{"compound": "BaMg2O3", "space_group": "P-3m1", "method": "DFT-r2SCAN", "density ρ [g/cm3]": 5.09, "energy relative to competing phases [meV/atom]": 331, "cohesive energy of the solid [eV atom⁻¹]": 4.90}
{"compound": "Cd4ZnTe5", "space_group": "I-4", "system": "Te monovacancy (V_Te)", "method": "r2SCAN+rVV10, against HSE06's band edges", "donor CTL below the CB minimum [eV]": 0.96, "deepest defect level measured from the nearest band edge [eV]": 0.72}
{"compound": "CaBe2N2", "space_group": "I4/mcm", "method": "DFT-r2SCAN", "magnetization M [μB per atom]": 0.00}
{"compound": "ZrWMo", "space_group": "Imma", "system": "(110) surface", "method": "DFT-r2SCAN", "γ_surf [J/m^2]": 3.04}